First-principles data

Within r²SCAN, triclinic BO3S3Y3 [P-1] is found to have an elastic constant (C45) of 3.6 GPa, an elastic constant (C46) of 1.5 GPa and an elastic constant (C56) of -1.7 GPa.
rhombohedral AlIn2Pd4Y [R-3m] was studied in r²SCAN, where its interband ε2 (0.5 eV) equals 66, its interband ε2 (0.75 eV) equals 32, its interband ε2 (1 eV) equals 23, its interband ε2 (1.25 eV) equals 20, its interband ε2 (1.5 eV) equals 14 and its interband ε2 (2 eV) equals 7.5.
YWN3 [R3c] was studied in r²SCAN, where its formation energy equals -1.2 eV/atom.
Within r2SCAN+U, monoclinic InO6PuSr2 [P2_1/c] is found to have a formation energy of -2.9 eV/atom.
K2TlUCl6 [C2/m] was studied in HSE06, where its theoretical band gap equals 2.9 eV.
Within r2SCAN+U, CsNiGaF6 [Imma] is found to have a nearest neighbours (Ga–F) of 1.87 Å, a nearest neighbours (Ni–F) of 1.97 Å and a nearest neighbours (Cs–F) of 3.03 Å.
tetragonal CdF6Fe2 [P4_2/mnm] was studied in HSE06, where its theoretical band gap equals 2.6 eV.
monoclinic CP2Te3Y6 [C2/m] was studied in r²SCAN, where its mean Bader basin volume (Y) equals 15.8 Å³, its mean Bader basin volume (C) equals 23.6 Å³, its mean Bader basin volume (P) equals 31.4 Å³ and its mean Bader basin volume (Te) equals 38.7 Å³.